Computed values

Crystal, Space group, Case, Method, Remark, Surface energy [J/m²]
W4V2B2C5, "P-6m2, #187", (20-23) slab, r²SCAN, -, 3.30
Fe5SiB2, "I4/mcm, #140", (103) slab, r²SCAN, -, 2.48
In2ZnSiP4, "I-4, #82", (110) slab, r2SCAN+rVV10, may be polar, 1.02
Ti2GeC MAX phase, -, (10-10) slab, r²SCAN, -, 1.83
BS, "R3m, #160", (0001) slab, r2SCAN+rVV10, -, 0.15
ZnHf, "Cmcm, #63", (010) slab, PBEsol, -, 1.72
YRbO2, "R-3m, #166", (10-14) slab, r2SCAN+rVV10, -, 0.74
Sn2Ru8Fe2Ti5Si3, "C2/m, #12", "(10-1) slab, NSP calculation", r2SCAN+rVV10, -, 3.08
CuRuY2, "Fm-3m, #225", (311) slab, r²SCAN, -, 1.44
Mn3GeAs2, P63/mmc, (10-12) surface, r²SCAN, -, 1.10
BiSbSiO6, "P312, #149", (11-22) slab, r²SCAN, -, 0.90
CdMgAgTlSe4, "I-4, #82", (100) slab, r²SCAN, -, 0.46
CoTaSi, "Pnma, #62", "(210) slab, NSP calculation", r²SCAN, -, 2.76
CO4SF2, "Cmm2, #35", (111) slab, r2SCAN+rVV10, -, 0.11
Rh3RuCs2Sb4, "C222, #21", (010) slab, r2SCAN+rVV10, -, 0.43
W3TaB4, "Cm, #8", (11-2) slab, r²SCAN, -, 2.77
Fe2Cr, "P-3m1, #164", (10-11) slab, r²SCAN, -, 2.43
FeTcTi2, "P4/mmm, #123", (212) slab, r²SCAN, -, 2.68
CdMgTe2, "I-42d, #122", (110) slab, r2SCAN+rVV10, -, 0.42
OsBiSe, "P2_1/c, #14", (100) slab, r²SCAN, -, 1.08
CuRuO2, R-3m, (01-12) surface, LDA, -, 1.07
Re3ZnN6, "P6_3/mcm, #193", (0001) slab, PBEsol, -, 0.89
MnSc2O4, Fd-3m, "(100) surface, another cut", r2SCAN+U, may be polar, 1.69
SnPdIrHf2As, "R3m, #160", (11-23) slab, r²SCAN, may be polar, 1.89